DFT results

- InGaZnO₄ in a low-density amorphous state at 4.75 g/cm³, Zn atom (neighbours O at 1.94, 1.96 and 1.98 Å; H at 1.64 Å; nearest metal Zn at 2.85 Å; 1.64 Å from the defect) at interstitial H (charge -1; as H on metal; nearest metals Zn at 1.6 Å, In at 2.1 Å, Zn at 2.1 Å, Ga at 3.0 Å and In at 3.2 Å): HSE06 ΔSCF on r2SCAN geometries (remark: not checked against measurements; a learned potential made the glass; usually not the lowest form at this charge; without the cell's charged background, about 0.2 eV higher per unit of positive charge) EB(Zn 2p) − ⟨EB(Zn 2p, defect-free film)⟩ -0.28 eV